DFT results

## amorphous InGaZnO4 of low density (4.75 g/cm³), O atom (neighbours Ga at 1.84 Å (which has 4 O), Ga at 1.88 Å (3 O), Ga at 1.94 Å (4 O); 2.72 Å from the defect) at an O vacancy (charge +1; the missing O was bonded to 2 In and 1 Ga; nearest metals Ga at 1.8 Å, In at 2.3 Å, In at 2.6 Å, Zn at 2.7 Å and Ga at 3.1 Å)
LAK on r2SCAN geometries results
remark: a learned potential made the glass; this form is never the stable one in HSE06
N_s↑ − N_s↓ in the atom's PAW sphere: 0.007 electrons
p-orbital spin population in the atom's PAW sphere: 0.057 electrons

## amorphous indium gallium zinc oxide with an atomic ratio of In:Ga:Zn = 1:3:2, Ga atom (neighbours O at 1.85, 1.86 and 1.87 Å; nearest metal Zn at 2.74 Å; 2.48 Å from the defect) with the most spin in its sphere at an O vacancy holding one H (charge 0; as H on metal; the missing O was bonded to 3 Ga; nearest metals Ga at 1.9 Å, Ga at 1.9 Å, Ga at 2.5 Å, Ga at 3.3 Å and Ga at 3.3 Å)
r2SCAN meta-GGA results
remark: a learned potential made the glass; this form is never the stable one in HSE06
N_s↑ − N_s↓ in the atom's PAW sphere: 0.089 electrons
p-orbital spin population in the atom's PAW sphere: 0.098 electrons
d spin density integrated over the atom's PAW sphere: 0.012 electrons

## amorphous indium gallium zinc oxide with an atomic ratio of In:Ga:Zn = 2:1:2, In atom (neighbours O at 2.04, 2.08, 2.13, 2.16 and 2.18 Å; nearest metal Zn at 3.01 Å; 4.5 Å from the defect) at interstitial H (charge 0; as H on metal; nearest metals Zn at 1.7 Å, Ga at 3.0 Å, Zn at 3.4 Å, In at 3.4 Å and In at 3.5 Å)
LAK on r2SCAN geometries results
remark: a learned potential made the glass; the structure isn't a minimum in HSE06; this form is never the stable one in HSE06
N_s↑ − N_s↓ in the atom's PAW sphere: -0.001 electrons
p-orbital spin population in the atom's PAW sphere: 0.000 electrons
d spin density integrated over the atom's PAW sphere: 0.001 electrons

## amorphous In-Ga-Zn oxide (In:Ga:Zn = 10:1:1), O atom (neighbours In at 2.11 Å (which has 4 O), In at 2.18 Å (6 O), In at 2.24 Å (6 O), In at 2.49 Å (7 O); 3.71 Å from the defect) at an O vacancy (charge +1; the missing O was bonded to 4 In; nearest metals In at 2.2 Å, In at 2.3 Å, In at 2.4 Å and In at 2.7 Å)
HSE06 on r2SCAN geometries results
remark: a learned potential made the glass; it may ionize in a larger cell; this form is never the stable one in HSE06
N_s↑ − N_s↓ in the atom's PAW sphere: 0.003 electrons
p-orbital spin population in the atom's PAW sphere: 0.033 electrons

## amorphous oxide of Ga and Zn in the atomic ratio 5:1, Ga atom (neighbours O at 1.86, 1.88 and 1.88 Å; H at 1.71 Å; nearest metal Ga at 2.74 Å; 1.57 Å from the defect) at an O vacancy holding one H (charge 0; as H on metal; the missing O was bonded to 3 Ga; nearest metals Ga at 1.6 Å, Ga at 1.8 Å, Ga at 2.0 Å, Ga at 3.5 Å and Ga at 3.5 Å)
HSE06 on r2SCAN geometries results
remark: a learned potential made the glass; the structure isn't a minimum in HSE06; this form is never the stable one in HSE06
N_s↑ − N_s↓ in the atom's PAW sphere: 0.019 electrons
p-orbital spin population in the atom's PAW sphere: 0.042 electrons
d spin density integrated over the atom's PAW sphere: 0.025 electrons

## amorphous indium gallium zinc oxide with an atomic ratio of In:Ga:Zn = 1:3:6, O atom (neighbours Ga at 1.85 Å (which has 3 O), Zn at 2.02 Å (4 O), In at 2.18 Å (6 O); 3.07 Å from the defect) at an O vacancy (charge +1; the missing O was bonded to 1 In, 1 Ga and 2 Zn; nearest metals Ga at 1.9 Å, Zn at 2.0 Å, Zn at 2.3 Å, In at 2.8 Å and Ga at 3.5 Å)
HSE06 on r2SCAN geometries results
remark: a learned potential made the glass; this form is never the stable one in HSE06
N_s↑ − N_s↓ in the atom's PAW sphere: 0.005 electrons
p-orbital spin population in the atom's PAW sphere: 0.084 electrons

## amorphous In-Ga oxide (In:Ga = 1:5), O atom (neighbours Ga at 1.93 Å (which has 4 O), Ga at 2.17 Å (6 O), In at 2.19 Å (6 O), In at 2.36 Å (6 O); 2.62 Å from the defect) at an O vacancy holding two H (charge +1; as H2; the missing O was bonded to 3 Ga; nearest metals Ga at 2.2 Å, Ga at 2.2 Å, Ga at 2.5 Å, In at 3.5 Å and Ga at 3.7 Å)
LAK on r2SCAN geometries results
remark: a learned potential made the glass; it may ionize in a larger cell; this form is never the stable one in HSE06
N_s↑ − N_s↓ in the atom's PAW sphere: 0.005 electrons
p-orbital spin population in the atom's PAW sphere: 0.044 electrons

## amorphous oxide of In and Zn in the atomic ratio 1:2, Zn atom (neighbours O at 1.91, 1.92 and 2.10 Å; nearest metal Zn at 2.78 Å; 1.91 Å from the defect) at an O vacancy (charge +1; the missing O was bonded to 1 In and 2 Zn; nearest metals Zn at 1.9 Å, Zn at 1.9 Å, In at 2.1 Å, Zn at 3.3 Å and Zn at 3.4 Å)
r2SCAN meta-GGA results
remark: a learned potential made the glass; this form is never the stable one in HSE06
N_s↑ − N_s↓ in the atom's PAW sphere: 0.028 electrons
p-orbital spin population in the atom's PAW sphere: 0.033 electrons
d spin density integrated over the atom's PAW sphere: 0.004 electrons

## amorphous indium gallium zinc oxide with an atomic ratio of In:Ga:Zn = 4:2:3, Ga atom (neighbours O at 1.82, 1.85 and 1.87 Å; nearest metal In at 3.10 Å; 1.72 Å from the defect) with the most spin in its sphere at an O vacancy (charge +1; the missing O was bonded to 1 In, 1 Ga and 1 Zn; nearest metals Ga at 1.7 Å, In at 2.3 Å, Zn at 2.4 Å, In at 2.9 Å and Zn at 3.2 Å)
r2SCAN meta-GGA results
remark: a learned potential made the glass; it may ionize in a larger cell; this form is never the stable one in HSE06
N_s↑ − N_s↓ in the atom's PAW sphere: 0.088 electrons
p-orbital spin population in the atom's PAW sphere: 0.092 electrons
d spin density integrated over the atom's PAW sphere: 0.007 electrons

## amorphous indium gallium zinc oxide with an atomic ratio of In:Ga:Zn = 2:1:1, Ga atom (neighbours O at 1.81, 1.88 and 1.90 Å; nearest metal Zn at 3.14 Å; 1.75 Å from the defect) with the most spin in its sphere at an O vacancy (charge +1; the missing O was bonded to 1 In and 2 Ga; nearest metals Ga at 1.8 Å, In at 2.0 Å, Ga at 2.2 Å, Zn at 3.4 Å and In at 3.6 Å)
HSE06 on r2SCAN geometries results
remark: a learned potential made the glass; this form is never the stable one in HSE06
N_s↑ − N_s↓ in the atom's PAW sphere: 0.093 electrons
p-orbital spin population in the atom's PAW sphere: 0.107 electrons
d spin density integrated over the atom's PAW sphere: 0.007 electrons

## amorphous In-Ga-Zn oxide (In:Ga:Zn = 1:1:2), In atom (neighbours O at 2.16, 2.19, 2.21, 2.21, 2.25 and 2.31 Å; nearest metal Zn at 3.04 Å; 4.95 Å from the defect) at an O vacancy holding one H (charge 0; as H on metal; the missing O was bonded to 1 In and 3 Zn; nearest metals Zn at 1.7 Å, In at 1.9 Å, Zn at 2.1 Å, Zn at 2.6 Å and Zn at 3.5 Å)
HSE06 on r2SCAN geometries results
remark: a learned potential made the glass; it may ionize in a larger cell; this form is never the stable one in HSE06
N_s↑ − N_s↓ in the atom's PAW sphere: 0.005 electrons
p-orbital spin population in the atom's PAW sphere: 0.002 electrons
d spin density integrated over the atom's PAW sphere: 0.001 electrons

## amorphous In-Ga-Zn oxide (In:Ga:Zn = 3:2:1), O atom (neighbours Ga at 1.85 Å (which has 4 O), Ga at 1.90 Å (3 O), Zn at 1.91 Å (3 O); 2.63 Å from the defect) at an O vacancy holding one H (charge 0; as H on metal; the missing O was bonded to 1 Ga and 3 Zn; nearest metals Zn at 1.7 Å, Ga at 1.8 Å, Zn at 2.0 Å, In at 3.2 Å and Ga at 3.5 Å)
HSE06 on r2SCAN geometries results
remark: a learned potential made the glass; this form is never the stable one in HSE06
N_s↑ − N_s↓ in the atom's PAW sphere: 0.005 electrons
p-orbital spin population in the atom's PAW sphere: 0.057 electrons

## amorphous indium gallium zinc oxide with an atomic ratio of In:Ga:Zn = 5:1:6, Ga atom (neighbours O at 1.87, 1.89 and 1.91 Å; nearest metal Zn at 3.18 Å; 1.8 Å from the defect) with the most spin in its sphere at an O vacancy (charge +1; the missing O was bonded to 1 In, 1 Ga and 1 Zn; nearest metals Ga at 1.8 Å, Zn at 2.1 Å, In at 2.4 Å, Zn at 3.3 Å and Zn at 3.8 Å)
r2SCAN meta-GGA results
remark: a learned potential made the glass; it may ionize in a larger cell; this form is never the stable one in HSE06
N_s↑ − N_s↓ in the atom's PAW sphere: 0.117 electrons
p-orbital spin population in the atom's PAW sphere: 0.097 electrons
d spin density integrated over the atom's PAW sphere: 0.009 electrons

## amorphous In-Ga-Zn oxide (In:Ga:Zn = 3:1:2), O atom (neighbours Ga at 1.86 Å (which has 4 O), Zn at 2.00 Å (4 O), In at 2.23 Å (5 O); H at 2.20 Å; 2.2 Å from the defect) at interstitial H (charge 0; as H on metal; nearest metals Zn at 1.7 Å, Zn at 1.9 Å, In at 2.7 Å, Ga at 3.1 Å and In at 3.3 Å)
LAK on r2SCAN geometries results
remark: a learned potential made the glass; the structure isn't a minimum in HSE06; this form is never the stable one in HSE06
N_s↑ − N_s↓ in the atom's PAW sphere: 0.009 electrons
p-orbital spin population in the atom's PAW sphere: 0.183 electrons

## amorphous oxide of In and Ga in the atomic ratio 2:1, In atom (neighbours O at 2.10, 2.15, 2.16, 2.20, 2.25 and 2.46 Å; nearest metal In at 3.13 Å; 5.1 Å from the defect) at an O vacancy (charge +1; the missing O was bonded to 2 In and 1 Ga; nearest metals In at 1.8 Å, In at 2.1 Å, Ga at 2.6 Å, Ga at 3.2 Å and Ga at 3.4 Å)
r2SCAN meta-GGA results
remark: a learned potential made the glass; this form is never the stable one in HSE06
N_s↑ − N_s↓ in the atom's PAW sphere: 0.005 electrons
p-orbital spin population in the atom's PAW sphere: 0.003 electrons
d spin density integrated over the atom's PAW sphere: 0.001 electrons

## amorphous In-Ga-Zn oxide (In:Ga:Zn = 1:2:1), O atom (neighbours Ga at 1.90 Å (which has 4 O), Zn at 1.96 Å (4 O), Zn at 2.00 Å (4 O); 2.09 Å from the defect) at an O vacancy (charge +1; the missing O was bonded to 1 In and 2 Ga; nearest metals Ga at 1.7 Å, In at 1.8 Å, Ga at 2.8 Å, Zn at 3.3 Å and Ga at 3.4 Å)
r2SCAN meta-GGA results
remark: a learned potential made the glass; this form is never the stable one in HSE06
N_s↑ − N_s↓ in the atom's PAW sphere: 0.007 electrons
p-orbital spin population in the atom's PAW sphere: 0.046 electrons

## amorphous oxide of Ga and Zn in the atomic ratio 2:1, H atom (neighbours Ga at 1.54 Å (which has 3 O); nearest O at 2.74 and 2.80 Å) at an O vacancy holding one H (charge 0; as H on metal; the missing O was bonded to 2 Ga and 1 Zn; nearest metals Ga at 1.8 Å, Ga at 2.1 Å, Zn at 2.4 Å, Ga at 3.6 Å and Ga at 3.6 Å)
LAK on r2SCAN geometries results
remark: a learned potential made the glass; it may ionize in a larger cell; this form is never the stable one in HSE06
N_s↑ − N_s↓ in the atom's PAW sphere: 0.013 electrons

## amorphous Ga-Zn oxide (Ga:Zn = 1:1), Ga atom (neighbours O at 1.81, 1.82, 1.85 and 1.91 Å; nearest metal Zn at 2.97 Å; 4.33 Å from the defect) at an O vacancy (charge +1; the missing O was bonded to 3 Ga; nearest metals Ga at 1.6 Å, Ga at 1.9 Å, Ga at 2.7 Å, Zn at 3.2 Å and Zn at 3.2 Å)
r2SCAN meta-GGA results
remark: a learned potential made the glass; this form is never the stable one in HSE06
N_s↑ − N_s↓ in the atom's PAW sphere: 0.001 electrons
p-orbital spin population in the atom's PAW sphere: 0.002 electrons
d spin density integrated over the atom's PAW sphere: 0.002 electrons

## amorphous indium gallium zinc oxide with an atomic ratio of In:Ga:Zn = 2:3:1, O atom (neighbours Ga at 1.96 Å (which has 3 O), Zn at 1.97 Å (4 O), Ga at 2.03 Å (5 O), In at 2.19 Å (5 O); 2.45 Å from the defect) at an O vacancy (charge +1; the missing O was bonded to 1 In and 2 Ga; nearest metals Ga at 1.8 Å, In at 2.3 Å, Ga at 2.6 Å, Ga at 3.4 Å and Ga at 3.8 Å)
HSE06 on r2SCAN geometries results
remark: a learned potential made the glass; this form is never the stable one in HSE06
N_s↑ − N_s↓ in the atom's PAW sphere: 0.018 electrons
p-orbital spin population in the atom's PAW sphere: 0.061 electrons

## amorphous indium gallium zinc oxide with an atomic ratio of In:Ga:Zn = 2:1:3, In atom (neighbours O at 2.06, 2.06, 2.12, 2.19 and 2.34 Å; nearest metal Ga at 2.93 Å; 2.27 Å from the defect) at an O vacancy (charge +1; the missing O was bonded to 2 In, 1 Ga and 1 Zn; nearest metals Ga at 1.8 Å, In at 2.3 Å, In at 2.4 Å, Zn at 2.5 Å and Ga at 3.2 Å)
HSE06 on r2SCAN geometries results
remark: a learned potential made the glass; it may ionize in a larger cell; this form is never the stable one in HSE06
N_s↑ − N_s↓ in the atom's PAW sphere: 0.015 electrons
p-orbital spin population in the atom's PAW sphere: 0.010 electrons
d spin density integrated over the atom's PAW sphere: 0.005 electrons

## amorphous In-Zn oxide (In:Zn = 1:1), Zn atom (neighbours O at 1.96, 2.02 and 2.04 Å; nearest metal Zn at 2.78 Å; 1.72 Å from the defect) with the most spin in its sphere at an O vacancy (charge +1; the missing O was bonded to 1 In and 2 Zn; nearest metals Zn at 1.7 Å, Zn at 1.9 Å, In at 2.4 Å, In at 3.4 Å and Zn at 3.6 Å)
LAK on r2SCAN geometries results
remark: a learned potential made the glass; it may ionize in a larger cell; this form is never the stable one in HSE06
N_s↑ − N_s↓ in the atom's PAW sphere: 0.088 electrons
p-orbital spin population in the atom's PAW sphere: 0.068 electrons
d spin density integrated over the atom's PAW sphere: -0.008 electrons

## amorphous oxide of In and Zn in the atomic ratio 1:3, Zn atom (neighbours O at 1.89, 1.99, 2.06 and 2.09 Å; nearest metal In at 2.99 Å; 3.25 Å from the defect) at an O vacancy holding two H (charge +1; as two H on metals; the missing O was bonded to 2 In and 2 Zn; nearest metals Zn at 1.8 Å, Zn at 2.4 Å, In at 2.5 Å, In at 2.6 Å and Zn at 2.7 Å)
HSE06 on r2SCAN geometries results
remark: a learned potential made the glass; the structure isn't a minimum in HSE06; this form is never the stable one in HSE06
N_s↑ − N_s↓ in the atom's PAW sphere: -0.001 electrons
p-orbital spin population in the atom's PAW sphere: -0.002 electrons
d spin density integrated over the atom's PAW sphere: 0.002 electrons

## amorphous oxide of Ga and Zn in the atomic ratio 1:5, Zn atom (neighbours O at 1.93, 1.96 and 2.06 Å; nearest metal Ga at 2.71 Å; 1.96 Å from the defect) at an O vacancy holding one H (charge 0; as H on metal; the missing O was bonded to 1 Ga and 3 Zn; nearest metals Ga at 1.6 Å, Zn at 2.0 Å, Zn at 2.1 Å, Zn at 2.8 Å and Ga at 3.2 Å)
r2SCAN meta-GGA results
remark: a learned potential made the glass; this form is never the stable one in HSE06
N_s↑ − N_s↓ in the atom's PAW sphere: 0.065 electrons
p-orbital spin population in the atom's PAW sphere: 0.053 electrons
d spin density integrated over the atom's PAW sphere: 0.006 electrons

## amorphous oxide of In and Zn in the atomic ratio 2:1, Zn atom (neighbours O at 1.94, 1.95, 2.02 and 2.05 Å; H at 1.85 Å; nearest metal Zn at 2.75 Å; 1.85 Å from the defect) at interstitial H (charge 0; as H on metal; nearest metals Zn at 1.8 Å, Zn at 1.9 Å, Zn at 2.4 Å, In at 2.6 Å and In at 2.9 Å)
HSE06 on r2SCAN geometries results
remark: a learned potential made the glass; the structure isn't a minimum in HSE06; this form is never the stable one in HSE06
N_s↑ − N_s↓ in the atom's PAW sphere: -0.012 electrons
p-orbital spin population in the atom's PAW sphere: -0.003 electrons
d spin density integrated over the atom's PAW sphere: 0.046 electrons

## amorphous indium gallium zinc oxide with an atomic ratio of In:Ga:Zn = 4:1:1, O atom (neighbours In at 2.07 Å (which has 6 O), In at 2.16 Å (4 O), In at 2.28 Å (6 O), In at 2.51 Å (6 O); 3.25 Å from the defect) at an O vacancy (charge +1; the missing O was bonded to 2 In and 1 Ga; nearest metals In at 1.9 Å, In at 2.0 Å, Ga at 2.8 Å, In at 3.2 Å and In at 4.0 Å)
HSE06 on r2SCAN geometries results
remark: a learned potential made the glass; it may ionize in a larger cell; this form is never the stable one in HSE06
N_s↑ − N_s↓ in the atom's PAW sphere: 0.004 electrons
p-orbital spin population in the atom's PAW sphere: 0.038 electrons

## amorphous In-Ga oxide (In:Ga = 1:2), O atom (neighbours Ga at 1.81 Å (which has 3 O), Ga at 1.98 Å (6 O), In at 2.02 Å (6 O); 3.26 Å from the defect) at an O vacancy (charge +1; the missing O was bonded to 2 In and 1 Ga; nearest metals Ga at 1.9 Å, In at 2.1 Å, In at 2.7 Å, Ga at 3.5 Å and Ga at 3.5 Å)
r2SCAN meta-GGA results
remark: a learned potential made the glass; this form is never the stable one in HSE06
N_s↑ − N_s↓ in the atom's PAW sphere: 0.003 electrons
p-orbital spin population in the atom's PAW sphere: 0.059 electrons

## amorphous indium gallium zinc oxide with an atomic ratio of In:Ga:Zn = 3:1:1, O atom (neighbours In at 2.11 Å (which has 5 O), In at 2.14 Å (4 O), In at 2.18 Å (6 O); 3.23 Å from the defect) at an O vacancy (charge +1; the missing O was bonded to 4 In; nearest metals In at 1.9 Å, In at 2.1 Å, In at 2.3 Å, In at 2.8 Å and Zn at 3.8 Å)
HSE06 on r2SCAN geometries results
remark: a learned potential made the glass; the structure isn't a minimum in HSE06; this form is never the stable one in HSE06
N_s↑ − N_s↓ in the atom's PAW sphere: 0.007 electrons
p-orbital spin population in the atom's PAW sphere: 0.082 electrons